First-principles data

Compound  Symmetry  System  Theory  Remark  Result
GeMn2Ru4Si  P4/mmm  on the lattice of Mn2Co4SiGe  SevenNet-0 (machine-learned potential)  -  second-order elastic constant C44 113.3 GPa; Poisson's ratio (Voigt–Reuss–Hill average) 0.413; polycrystalline longitudinal sound velocity 7.059 km s⁻¹; transverse sound velocity vt of the polycrystalline aggregate 2.717 km s⁻¹; elastic-constant Debye temperature TD 407.1 K
Hg3S3Te4Zn4  R3m  -  PET-OMat-S (machine-learned potential)  -  second-order elastic constant C44 16.71 GPa; Poisson's ratio (Voigt–Reuss–Hill average) 0.324; polycrystalline longitudinal sound velocity 3.255 km s⁻¹; transverse sound velocity vt of the polycrystalline aggregate 1.660 km s⁻¹; elastic-constant Debye temperature TD 181.7 K
IrMoO6Ru  P3m1  -  PET-OMat-S (machine-learned potential)  -  second-order elastic constant C44 151.9 GPa; Poisson's ratio (Voigt–Reuss–Hill average) 0.307; polycrystalline longitudinal sound velocity 6.883 km s⁻¹; transverse sound velocity vt of the polycrystalline aggregate 3.633 km s⁻¹; elastic-constant Debye temperature TD 562.1 K
Mo3V  Fm-3m  at 5 GPa  vdW-DF2  -  second-order elastic constant C44 79.83 GPa; Poisson's ratio (Voigt–Reuss–Hill average) 0.319; polycrystalline longitudinal sound velocity 6.381 km s⁻¹; transverse sound velocity vt of the polycrystalline aggregate 3.293 km s⁻¹; elastic-constant Debye temperature TD 437.9 K
Ga2Ni2ScSr  P-3m1  on the lattice of SrScPt2Ga2  SevenNet-l3i5 (machine-learned potential)  doubtful: a control may not isolate what it is meant to, or may not be quite as described  second-order elastic constant C44 8.16 GPa
S2ScSr  R-3m  on the lattice of CaScS2  PET-OMAD-S (machine-learned potential)  -  second-order elastic constant C44 93.20 GPa; Poisson's ratio (Voigt–Reuss–Hill average) 0.279; polycrystalline longitudinal sound velocity 6.588 km s⁻¹; transverse sound velocity vt of the polycrystalline aggregate 3.647 km s⁻¹; elastic-constant Debye temperature TD 452.0 K
AsSU  P4/nmm  -  PET-OMat-S (machine-learned potential)  -  second-order elastic constant C44 57.49 GPa; Poisson's ratio (Voigt–Reuss–Hill average) 0.249; polycrystalline longitudinal sound velocity 4.139 km s⁻¹; transverse sound velocity vt of the polycrystalline aggregate 2.394 km s⁻¹; elastic-constant Debye temperature TD 291.6 K
LaPZn  P6_3/mmc  -  GGA-PBEsol  -  second-order elastic constant C44 78.37 GPa; Poisson's ratio (Voigt–Reuss–Hill average) 0.225; polycrystalline longitudinal sound velocity 5.164 km s⁻¹; transverse sound velocity vt of the polycrystalline aggregate 3.075 km s⁻¹; elastic-constant Debye temperature TD 372.4 K
Mo13TaTi2  P4/mmm  -  GGA-PBEsol  -  second-order elastic constant C44 81.37 GPa; Poisson's ratio (Voigt–Reuss–Hill average) 0.324; polycrystalline longitudinal sound velocity 6.150 km s⁻¹; transverse sound velocity vt of the polycrystalline aggregate 3.137 km s⁻¹; elastic-constant Debye temperature TD 420.5 K
CdNi2Y  P6_3/mmc  -  PET-OMat-S (machine-learned potential)  -  second-order elastic constant C44 37.88 GPa; Poisson's ratio (Voigt–Reuss–Hill average) 0.349; polycrystalline longitudinal sound velocity 4.271 km s⁻¹; transverse sound velocity vt of the polycrystalline aggregate 2.056 km s⁻¹; elastic-constant Debye temperature TD 264.3 K
GeTaV  P-62m  -  PET-OMat-S (machine-learned potential)  -  second-order elastic constant C44 115.5 GPa; Poisson's ratio (Voigt–Reuss–Hill average) 0.319; polycrystalline longitudinal sound velocity 5.224 km s⁻¹; transverse sound velocity vt of the polycrystalline aggregate 2.694 km s⁻¹; elastic-constant Debye temperature TD 360.7 K
BiLiMgPt  F-43m  on the lattice of LiMgPtSb  GGA-PBEsol  -  second-order elastic constant C44 50.35 GPa; Poisson's ratio (Voigt–Reuss–Hill average) 0.381; polycrystalline longitudinal sound velocity 3.804 km s⁻¹; transverse sound velocity vt of the polycrystalline aggregate 1.667 km s⁻¹; elastic-constant Debye temperature TD 218.6 K
C3Ge2Sn5  R3m  -  MACE-MPA-0 (machine-learned potential)  -  second-order elastic constant C44 5.77 GPa; Poisson's ratio (Voigt–Reuss–Hill average) 0.409; polycrystalline longitudinal sound velocity 3.555 km s⁻¹; transverse sound velocity vt of the polycrystalline aggregate 1.392 km s⁻¹; elastic-constant Debye temperature TD 169.7 K
Ta8Pb  I4/mmm  -  PET-OMat-S (machine-learned potential)  doubtful: the cell is unstable against strain in DFT  second-order elastic constant C44 81.49 GPa; Poisson's ratio (Voigt–Reuss–Hill average) 0.357; polycrystalline longitudinal sound velocity 3.786 km s⁻¹; transverse sound velocity vt of the polycrystalline aggregate 1.783 km s⁻¹; elastic-constant Debye temperature TD 223.9 K
Mo8Ni  I4/mmm  -  PET-OMat-S (machine-learned potential)  -  second-order elastic constant C44 52.18 GPa; Poisson's ratio (Voigt–Reuss–Hill average) 0.377; polycrystalline longitudinal sound velocity 5.637 km s⁻¹; transverse sound velocity vt of the polycrystalline aggregate 2.502 km s⁻¹; elastic-constant Debye temperature TD 338.5 K
AgAs2In3S2  P-4m2  -  LDA  -  second-order elastic constant C44 25.95 GPa; Poisson's ratio (Voigt–Reuss–Hill average) 0.355; polycrystalline longitudinal sound velocity 4.109 km s⁻¹; transverse sound velocity vt of the polycrystalline aggregate 1.950 km s⁻¹; elastic-constant Debye temperature TD 222.6 K